## a-Si3N4 surface at coverages of 4.3 nm⁻² for F and 4.3 nm⁻² for NH, reaction N-H* + Hf(OtBu)4 → N-Hf(OtBu)3* + tBuOH (Hf(OtBu)4 = tetrakis(tert-butoxo)hafnium), 1.16 nm² cell
r2SCAN+rVV10 results
remark: not checked against measurements; its edge-sharing tetrahedra may be unusually reactive; one patch of a glass that a learned potential made; the slab has a lower form
reaction energy with the products still adsorbed, referenced to the separated reactants: -1.21 eV
energy of the separated products relative to the separated reactants: -0.42 eV
E_des of the gaseous product: 0.79 eV

## Si(100)-(2×1), with one H on each dimer atom, carrying the product of Ru(dmbd)(CO)3 → Ru(dmbd)(CO)2* + CO, H2 adsorbed, 1.18 nm² cell, gas at 10 Pa
transition-state theory on r2SCAN+rVV10 results
remark: not checked against measurements
base-10 logarithm of the equilibrium fractional coverage of the intact adsorbate at 250 °C, without reactions: -7.6

## clean molybdenum (110) surface, reaction [C5H14NSi]* + Ta(NtBu)(NMe2)3 → NMe2* + [C5H14NSi]Ta(NtBu)(NMe2)2* (Ta(NtBu)(NMe2)3 = (tert-butylimido)tris(dimethylamido)tantalum) at a full inhibitor layer of (dimethylamino)trimethylsilane (bound by SiMe3(NMe2) → SiC5H14N* + ½ H2; 2.0 per nm²), 1.54 nm² cell, gas at 10 Pa
transition-state theory on rev-vdW-DF2//r2SCAN+rVV10 results
remark: not checked against measurements; an unconfirmed saddle; with estimated vibrations
log10 of the surface reaction rate constant relative to the adsorbed state, k in s⁻¹, T = 250 °C: -9.9

## α-cristobalite SiO2(101) slab terminated with NH2 at 4.9 groups/nm², reaction Mo(CO)6 → Mo(CO)5* + CO, 1.63 nm² cell
r2SCAN+rVV10 results
remark: the slab has a lower form; the surface is metastable, as it has a lower form
Mo–N separation at the saddle point for the bond that forms: 2.91 Å
Mo–C separation at the saddle point for the bond that breaks: 2.69 Å
lower bound for the imaginary normal-mode frequency of the first-order saddle point: 138 cm^-1
zero-point correction to the TS energy referenced to the separated reactants: 0.00 eV

## clean ruthenium (0001) surface, reaction TiI4 → TiI3* + I* at a full inhibitor layer of butanethiol (bound by BuSH → C4H9S* + ½ H2; 5.7 per nm²), 1.57 nm² cell, gas at 10 Pa
transition-state theory on r2SCAN+rVV10 results
remark: not checked against measurements; from a constrained structure, not a true saddle; its electronic state is in doubt; the inhibitors move aside, over an unknown barrier; the top may be a constrained point on the way into the layer; with estimated vibrations
lg(A/s⁻¹) for the forward reaction of the adsorbed reactant, T = 400 °C: 12.8
log10 of the surface reaction rate constant relative to the adsorbed state, k in s⁻¹, T = 400 °C: -15.3

## wurtzite CoO(0001) with 5.7 bridging OH per nm² (a model of cobalt's native oxide), carrying the product of Ru(dmbd)(CO)3 → Ru(dmbd)(CO)2* + CO, reaction Ru(dmbd)(CO)2* + H2 → Ru(dmbd)(CO)2(H2) (which leaves the surface), 1.40 nm² cell, gas at 10 Pa
transition-state theory on r2SCAN+rVV10 results
remark: not checked against measurements; other bonds change too
log10 of the net rate per site in s⁻¹ at 150 °C, ignoring competing reactions: -10.3
log10 of the net rate per site in s⁻¹ at 250 °C, ignoring competing reactions: -7.2
log10 of the net rate per site in s⁻¹ at 350 °C, ignoring competing reactions: -5.4
log10 of the net rate per site in s⁻¹ at 450 °C, ignoring competing reactions: -4.1

## pristine Si–Co–Si trilayer-terminated CoSi2(111), reaction Hf(NMe2)4 → C8H23HfN4* + H* (by C-H scission; Hf(NMe2)4 = tetrakis(dimethylamido)hafnium) at a full inhibitor layer of aniline (bound by aniline → C6H6N* + H*; 3.6 per nm²), 1.10 nm² cell, gas at 10 Pa
transition-state theory on optB88-vdW//r2SCAN+rVV10 results
remark: not checked against measurements; from a constrained structure, not a true saddle; the final products' energy is unknown; with estimated vibrations
log10 of the net rate per site in s⁻¹ at 150 °C, ignoring competing reactions: -45.3
log10 of the net rate per site in s⁻¹ at 250 °C, ignoring competing reactions: -38.4
log10 of the net rate per site in s⁻¹ at 350 °C, ignoring competing reactions: -33.6

## bare TiN(100), reaction [C5H7O2]* + RuCpEt(CO)2 → Et* + [C5H7O2]Ru(C5H5)(CO)2* (RuCpEt(CO)2 = dicarbonyl(cyclopentadienyl)(ethyl)ruthenium) at a full inhibitor layer of acetylacetone (enol) (bound by Hacac → C5H7O2* + ½ H2; 3.4 per nm²), 1.78 nm² cell, gas at 10 Pa
transition-state theory on r2SCAN+rVV10 results
remark: not checked against measurements; from a constrained structure, not a true saddle; its electronic state is in doubt; the final products' energy is unknown; with estimated vibrations
log10 of the net rate per site in s⁻¹ at 150 °C, ignoring competing reactions: -51.5
log10 of the net rate per site in s⁻¹ at 250 °C, ignoring competing reactions: -42.1
log10 of the net rate per site in s⁻¹ at 350 °C, ignoring competing reactions: -35.6

## model ruthenium native oxide, disordered RuO2 on Ru(0001), OH density 3.8 per nm², tetrakis(dimethylamido)molybdenum adsorbed, 1.57 nm² cell
transition-state theory on optB88-vdW//r2SCAN+rVV10 results
remark: not checked against measurements; includes a change of the surface's moments; includes a rearrangement of the surface; its electronic state is in doubt; one patch of a glass that a learned potential made
Arrhenius parameter Ea of molecular desorption at 250 °C: 3.33 eV
log10 of the rate constant for non-dissociative desorption in s⁻¹ at 150 °C: -17.9
log10 of the rate constant for non-dissociative desorption in s⁻¹ at 250 °C: -10.3
log10 of the rate constant for non-dissociative desorption in s⁻¹ at 350 °C: -5.2
log10 of the rate constant for non-dissociative desorption in s⁻¹ at 450 °C: -1.5

## bare TaN(100) (cubic, distorted), MoOCl4 adsorbed, 1.54 nm² cell
r2SCAN+rVV10 results
remark: a bond of the adsorbed molecule is much longer than in the gas; a structure isn't fully relaxed; the ideal slab's distortion is peculiar to this cell
shortest distance from the molecule's O to the surface's Ta: 1.85 Å
shortest distance from the molecule's Cl to the surface's Ta: 2.40 Å
shortest distance from the molecule's Mo to the surface's N: 2.23 Å
max. Δd/d0 of the molecule's Mo-O bonds on adsorption: 22 %
Q_Bader(adsorbate): -1.95 e

## bare (001) face of TiSi2 in the C54 structure (Strukturbericht notation), reaction Ru(PhEt)(Et-chd) → Ru(PhEt)* + Et-chd* (with further changes of bonds; Ru(PhEt)(Et-chd) = (1-ethyl-1,4-cyclohexadiene)(ethylbenzene)ruthenium), 1.57 nm² cell
rev-vdW-DF2//r2SCAN+rVV10 results
remark: r2SCAN+rVV10 missed its lab check on barriers; a higher saddle may lie on the way; crowded by its periodic images; other bonds change too; the saddle may be that of another motion; the slab has a lower form
TS energy relative to separated reactants: -2.87 eV

## hydroxylated monoclinic ZrO2(-111), with 4.5 bridging OH per nm², carrying the product of O-H* + MoOF4 → O-MoOF3* + HF, reaction MoOF3* + H2 → MoHOF2* + HF, 1.33 nm² cell, gas at 10 Pa
transition-state theory on r2SCAN+rVV10 results
remark: not checked against measurements; includes a rearrangement of the surface; the saddle may be that of another motion
Arrhenius Ea of the reaction from the adsorbed state at 250 °C: 1.38 eV
lg(A/s⁻¹) for the forward reaction of the adsorbed reactant, T = 250 °C: 12.3
log10 of the surface reaction rate constant relative to the adsorbed state, k in s⁻¹, T = 250 °C: -1.0